Simulation summary

| formula | symmetry | theory | density of states within about 0.4 eV of the Fermi level [states/eV per atom] |
|---|---|---|---|
| Zr3Ti3Ge2P | P-62m | LAK | 0.408 |